DFT results

HISS gives the scandium silver silicide ScAg5Si [P4/mmm] a density of electronic states g(E) within roughly 0.2 eV on either side of the Fermi level of 0.351 states/eV per atom.
PET-MAD-S 1.6 (machine-learned potential) gives BaCd2AgGe [I4mm] a softest optical mode frequency at q = 0 (negative if unstable) of 68.66 cm⁻¹.
r2SCAN predicts that Cu3Au-type Ni3Mn has a softest optical mode frequency at q = 0 (negative if unstable) of 215.9 cm⁻¹.
rVV10 predicts that In4SeS3 [Cm] (+1% biaxial strain in the (100) plane) (remark: doubtful: the gap is so narrow that the bands may be crossed or inverted) has a computed bandgap energy of 0.10 eV.